## cubic CaCu3Ti4O12 (space group #204)
r²SCAN results
net moment: 0.00 μB per atom

## monoclinic Ba2(BO3)(NO3) (space group #11)
r²SCAN results
net moment: 0.00 μB per atom

## hexagonal VMoAs2 (space group #194)
r²SCAN results
net moment: 0.00 μB per atom

## orthorhombic LiSbS2 (space group #25)
r²SCAN results
net moment: 0.00 μB per atom

## ZrO2 (space group P-62m)
PBE results
net moment: 0.00 μB per atom

## K2BaOsO6 (space group Fm-3m)
r²SCAN results
net moment: 0.00 μB per atom

## CsKCo2O5 (space group R-3m)
r²SCAN+U results
net moment: 0.00 μB per atom

## ferroelectric KH2PO4
r²SCAN+rVV10 results
net moment: 0.00 μB per atom

## rhombohedral RaPbSe2 (space group #166)
r²SCANh results
net moment: 0.00 μB per atom

## monoclinic BaLaTiMoO6 (space group #7)
r²SCAN results
net moment: 0.00 μB per atom

## cubic K3Pb13 (space group #202)
r²SCAN results
net moment: 0.00 μB per atom

## ordered inverse spinel Mg2VO4 (space group #91)
r²SCAN+U results
remark: the magnetic order is undecided
net moment: 0.14 μB per atom